DFT results

compound	symmetry	case	theory	remark	volume [Å³ per atom]
CrN2Nb	R-3m	at a pressure of 5 GPa	DFT (r2SCAN)	doubtful: it relaxed to a cell whose proportions differ from the given one's by over 8%	9.7